First-principles data

DFT-r2SCAN gives a neutral P vacancy defect (Vac_{P}) in W2Fe3P in No. 194 (36 atoms/cell) an average displacement of first-nearest-neighbor atoms away from the defect site of -0.087 Å and a maximum atomic displacement in the host lattice of 0.101 Å.
DFT-HSE06 gives Y6ScGaN8 in No. 166 a calculated largest energy gap near the Fermi level of 1.239 eV and a calculated energy gap between occupied and unoccupied states of 1.239 eV.